In<sub>0.1875</sub>Al<sub>0.6875</sub>Ga<sub>0.125</sub>N/Ga<sub>0.875</sub>In<sub>0.125</sub>N, (10−10) orientation, at the in-plane lattice constant of GaN
functional: HSE06 + spin-orbit coupling
remark: this method failed a lab check: barrier for holes
hole barrier from the first layer into the second: -0.487 eV

β-Ga<sub>2</sub>O<sub>3</sub>/β-Al<sub>0.25</sub>In<sub>0.25</sub>Ga<sub>1.5</sub>O<sub>3</sub>, (010) orientation, at the in-plane lattice constant of β-Ga<sub>2</sub>O<sub>3</sub>
functional: a dielectric-dependent hybrid + spin-orbit coupling
remark: this method failed a lab check: barrier for holes
hole barrier from the first layer into the second: -0.0284 eV

Bi<sub>0.5</sub>La<sub>0.5</sub>ScO<sub>3</sub>/BaTiO<sub>3</sub>, (001) orientation, at the in-plane lattice constant of CaSnO<sub>3</sub>
functional: a dielectric-dependent hybrid + spin-orbit coupling
hole barrier from the first layer into the second: 0.814 eV
calculated first layer's gap: 3.78 eV
calculated second layer's gap: 3.20 eV

InP/MgS0.8125Te0.1875 on InP(110)
functional: HSE06 + spin-orbit coupling
hole barrier from the first layer into the second: 0.820 eV
calculated first layer's gap: 1.38 eV
calculated second layer's gap: 3.04 eV